[CCSD(T)//ωB97X-D3(BJ)] electron ionization of gaseous Nb(SH)2 with neutral loss of Nb(SH) to leave SH⁺ and 2 free electrons (remark: not checked against measurements): 0 K thermochemical threshold energy = 14.13 eV
[CCSD(T)//ωB97X-D3(BJ)] gas-phase ion-pair dissociation e⁻ + GaCl(NH3) → Ga(NH3)⁺ + Cl⁻ + e⁻ (remark: not checked against measurements): 0 K thermochemical threshold energy = 6.21 eV
[ωB97M-V//ωB97X-D3(BJ)] gaseous Si(nPr)Cl2, name: dichloro(propyl)silicon: adiabatic electron affinity (AEA) = 2.31 eV
[RPBE on r²SCAN geometries] Ru (No. 194), Pt on Ru's site at the top of the slip by 1/3[-12-10] on (10-10) (remark: not checked against measurements; the reference site may not be converged): ΔE_seg (site adjacent to the fault plane, nearest position, negative = segregation favored) = -0.226 eV
[r²SCAN+rVV10 with HSE06 band edges] ordered In0.75Al0.25As (No. 215), B at an interstitial site, ordered alloy (remark: a lower state may be missing): lowest stable charge state = 0.00 e
[DFT-r2SCAN] amorphous In-Ga-Zn oxide (In:Ga:Zn = 2:2:1), O atom (bonded to 1 In and 2 Ga; 2.40 Å from the defect) at interstitial H (charge +1; as a hydroxyl; nearest metals Ga at 2.4 Å, In at 2.6 Å, In at 2.7 Å, In at 3.0 Å and Ga at 3.3 Å) (remark: such values missed their lab check; a learned potential made the glass; includes a lasting rearrangement of the glass): ¹⁷O NMR quadrupolar coupling parameter C_Q = 5.46 MHz, η (EFG) = 0.66
[transition-state theory on HSE06-D3(BJ)//r²SCAN+rVV10 (no better than guessing on published processes)] clean silicon (100) with p(2×2) buckled dimers versus amorphous SiO2 with OH groups at a density of 4.1 nm⁻², initial uptake of SiH4 with no inhibitor, precursor pressure of 10 Pa (remark: r2SCAN+rVV10 missed its lab check on sticking probabilities; first steps on ideal surfaces, not a film's selectivity; one patch of a glass that a learned potential made; the slab has a lower form; this approach missed its lab check on selectivity): log10 of the uptake-rate selectivity for bare Si over SiO2 at 400 °C = 10.8, log10 of the uptake-rate selectivity for bare Si over SiO2 at 500 °C = 9.4, log10 of the uptake-rate selectivity for bare Si over SiO2 at 600 °C = 7.6
[DD-RSH-CAM] WO3 (No. 14), Mo incorporated on the W sublattice (remark: less sure for a partly filled d or f shell; the carriers may be the host's own; a charge may not be stable): ε(2+/0) − Ev = 1.33 eV, Ec − ε(2+/0) = 2.56 eV
[DFT-r2SCAN] non-crystalline InGaZnO4, O atom (neighbours Ga at 1.82 Å (which has 4 O), Zn at 1.91 Å (4 O), In at 2.27 Å (6 O); 1.47 Å from the defect) at an O vacancy (charge +2; the missing O was bonded to 1 In and 2 Ga; nearest metals Ga at 1.9 Å, Ga at 2.2 Å, In at 2.3 Å, Zn at 2.8 Å and Zn at 2.9 Å) (remark: such values missed their lab check; a learned potential made the glass): ¹⁷O NMR quadrupolar coupling parameter C_Q = 4.38 MHz, η (EFG) = 0.45
[rev-vdW-DF2//r²SCAN+rVV10] H2O adsorbed on bare amorphous HfO2, coverage 0.84 per nm², reacted: split into OH (on Hf) and H (on O), 1 O-H bond opened (remark: not checked against measurements; one small patch, and a learned potential made the glass; other products may be lower): energy of reactive adsorption from the gas phase, negative for exothermic adsorption = -1.66 eV
[r²SCAN with semicore states] amorphous oxide with a metal composition of In:Ga:Zn = 2:1:2, O atom (bonded to 2 In, 1 Ga and 1 Zn at 1.99 to 2.29 Å), undefected host, quenched structure no. 1 (remark: such values missed their lab check; a learned potential made the glass): ¹⁷O NMR quadrupolar coupling parameter C_Q = 1.66 MHz
[r²SCAN+SOC + Boltzmann transport with a constant relaxation time] HfRh (No. 221), r2SCAN lattice parameters and atomic positions (remark: the same calculation in r2SCAN missed its lab check on Hall coefficients for a constant mean free path; the lattice has imaginary phonons at 295 K in one or more functionals): low-field Hall coefficient R0 at T = 295 K = -0.522 ×10⁻¹⁰ m³/C
[transition-state theory on rev-vdW-DF2//r²SCAN+rVV10] amorphous SiO2 with 4.1 OH per nm², reaction OH* + CF3COOH → O2CCF3* + H2O, 1.45 nm² cell, gas at 10 Pa (remark: not checked against measurements; one patch of a glass that a learned potential made; the slab has a lower form): Ea,des of the gaseous product at 250 °C (Arrhenius) = 0.51 eV, log10[k_des(product) (s⁻¹)] at 250 °C = 10.8
[r²SCAN+rVV10//rev-vdW-DF2] SiI3OCH(CH2N(CH3)2)(CH3) adsorbed on Ni/Si-terminated NiSi(111) (remark: the same calculation in rev-vdW-DF2 missed its lab check on binding energies): harmonic Gibbs free energy of adsorption at 10 Pa and 200 °C = -0.35 eV, harmonic Gibbs free energy of adsorption at 10 Pa and 300 °C = -0.03 eV, harmonic Gibbs free energy of adsorption at 10 Pa and 400 °C = 0.29 eV
[RPBE//rev-vdW-DF2] the reaction Ru(CO)3* → Ru(CO)2* + CO* on Al-terminated RuAl(100): barrier height from the adsorbed reactant to the transition state = 1.77 eV
[HISS] Ge vacancy near the interface of coherently strained Si0.5Ge0.5 on a Si(001) substrate, 7.8 Å into the Si0.5Ge0.5 from interface 1, at a site bonded to 2 Ge + 2 Si, Fermi level at the VBM of Si0.5Ge0.5, against Ge (remark: one site in one model; a nearby site is lower; a lower state of another sort isn't counted; not checked against measurements): defect formation energy in charge state 0 = 3.92 eV, defect formation energy in charge state -1 = 4.43 eV